TiV2Se4 (C2/m, no. 12) | r²SCAN | distance between the nearest titanium and selenium atoms 2.54 Å | distance between the nearest vanadium and selenium atoms 2.54 Å
La2Au5Si3 (Ibam, no. 72) | r²SCAN | formation enthalpy -0.68 eV per atom